Simulation summary

With LC-ωPBE-D3(BJ)/SMD//B3LYP-D4, we obtain for the aqueous oxidation of the Ge-Ge bond of GeH(GeH3)2-GeH3 (a cluster model of germanium) by H2O2 (3 further explicit waters, etchant at 1 mol/L, one-step oxidation) (remark: this method missed its lab check; the change with temperature is unreliable; ωB97M-V's barriers for Ge and SiGe are far above those from measured etch rates) a base-10 logarithm of the per-bond Eyring rate in s⁻¹ at 80 °C and an etchant concentration of 1 mol L⁻¹ of -18.2.

Calculations on the aqueous cleavage of the Si-O bond of SiF-O at a corner of the cube Si8O12, whose other corners bear H (a cluster model of SiO2) by H3PO4 (3 further explicit waters, etchant at 1 mol/L, associative path) with r2SCAN-D4/SMD//B3LYP-D4 (remark: this method missed its lab check; the change with temperature is unreliable) yield a base-10 logarithm of the per-bond Eyring rate in s⁻¹ at 80 °C and an etchant concentration of 1 mol L⁻¹ of 2.1 and a base-10 logarithm of the per-bond Eyring rate in s⁻¹ at 160 °C and an etchant concentration of 1 mol L⁻¹ of 2.0.

Calculations on Y–O bond cleavage by F⁻ in the yttrium silicate cluster model Y(OH)2(H2O)-OSi(OH)3 in aqueous solution (3 further explicit waters, etchant at 1 mol/L, a path on which the metal first binds the new group) with LC-ωPBE-D3(BJ)/SMD//B3LYP-D4 (remark: this method missed its lab check; the change with temperature is unreliable; the metal has fewer neighbors than in many solids, so may react far more easily than its film; the metal may hold too few waters; ωB97M-V's barriers on metals are below measured ones; forms with a further bridge, which can be much lower, were left out) yield a base-10 logarithm of the per-bond Eyring rate in s⁻¹ at 80 °C and an etchant concentration of 1 mol L⁻¹ of 7.8.

With LC-ωPBE-D3(BJ)/SMD//B3LYP-D4, we obtain for the aqueous cleavage of the Si-Si bond of Si(SiH3)F2-SiH3 (a cluster model of silicon) by F⁻ (1 further explicit water, etchant at 1 mol/L, associative path) (remark: this method missed its lab check; the change with temperature is unreliable; rough, as its top isn't a saddle; with so few waters the barrier may be far off) a base-10 logarithm of the per-bond Eyring rate in s⁻¹ at 80 °C and an etchant concentration of 1 mol L⁻¹ of 0.6.